When an atomically thin sheet of ZrSeTe is calculated with DFT (PBEsol) (remark: doubtful: it includes the strain energy of another functional's geometry), the ΔEf is -0.96 eV/atom.
We ran MACE-MPA-0 (machine-learned potential) on Hf₃Zr₄Sn in Pmm2 and found that its ΔEf is -0.11 eV/atom.